Computed values

crystal	space group	system	method	result	experiment
tetragonal La<sub>2</sub>SnSe<sub>4</sub> (lanthanum tin selenide)	#122	-	DFT-HSE06	calculated bandgap 1.9 eV	-
orthorhombic AgPaSe<sub>3</sub> (silver protactinium selenide)	#63	-	r²SCAN+rVV10	mass per unit volume 7.98 g/cm3; ΔE vs. competing phases -14 meV atom⁻¹; cohesive energy 4.69 eV/atom	-
hexagonal BaCO<sub>3</sub>	#186	-	DFT-r2SCAN	formation enthalpy -2.4 eV/atom	BaCO3 (witherite, Pnma): formation enthalpy = -1216.3 kJ/mol (298 K)
monoclinic Cr<sub>2</sub>V<sub>3</sub>O<sub>6</sub> (chromium vanadium oxide)	#12	-	r²SCAN+U	formation enthalpy -2.2 eV/atom	-
tetragonal intermetallic LiNb<sub>2</sub>Ir<sub>2</sub>Al<sub>2</sub>	#115	-	DFT-r2SCAN	mass per unit volume 9.33 g/cm3; ΔE vs. competing phases -12 meV atom⁻¹; cohesive energy 5.82 eV/atom; DOS at E<sub>F</sub> 0.84 per eV per atom	-
LaAsTe	Pnma	-	r²SCAN with spin-orbit coupling	energy gap from the r2SCAN meta-GGA with spin-orbit interaction 0.20 eV	-
orthorhombic RbSbSiO<sub>5</sub>	#71	-	DFT-r2SCAN	calculated smallest direct band-gap energy E<sub>g</sub>,dir 2.24 eV	-
δ-AuSn	-	-	DFT-r2SCAN	magnetization M 0.0 Bohr magnetons per atom	-
TiVH4	I41/amd	-	DFT-r2SCAN	formation enthalpy -0.4 eV/atom	-
triclinic V<sub>2</sub>MoO<sub>8</sub> (vanadium molybdenum oxide)	#1	nonmagnetic calculation	r²SCAN+rVV10	formation enthalpy -2.3 eV/atom	-
monoclinic AuSc<sub>2</sub>F<sub>8</sub> (gold scandium fluoride)	#12	-	r²SCAN+rVV10	magnetization M 0.0 Bohr magnetons per atom	-
alpha-LiAlO<sub>2</sub>	-	-	AFQMC on cohesion (with the RPA's size correction)	AFQMC cohesive energy 5.70 eV/atom; ratio of the correlation contribution to the total cohesive energy 30 %	-